Simulation summary

r2SCAN predicts that a Ga atom (bonded to 4 O; 2.97 Å from the defect) at an O vacancy (charge +2; the missing O was bonded to 1 Ga and 3 Zn; nearest metals Zn at 2.0 Å, Zn at 2.0 Å, Ga at 2.2 Å, Zn at 2.8 Å and Ga at 3.0 Å) in amorphous In-Ga-Zn-O (In:Ga:Zn = 1:3:6) (remark: such values missed their lab check; a learned potential made the glass; includes a lasting rearrangement of the glass) has a quadrupole coupling C_Q of ⁷¹Ga of 5.4 MHz and a field-gradient asymmetry η of 0.87.
HSE06 on r2SCAN geometries predicts that a Ga atom (bonded to 4 O; to 5 O without the defect; 2.41 Å from the defect) at interstitial H (charge +1; as a hydroxyl; nearest metals Ga at 2.4 Å, Zn at 2.5 Å, In at 2.6 Å, In at 3.1 Å and Zn at 3.1 Å) in amorphous InGaZnO4 (cooled at 3 K/ps) (remark: such values missed their lab check; a learned potential made the glass) has a quadrupole coupling C_Q of ⁷¹Ga of 26.3 MHz.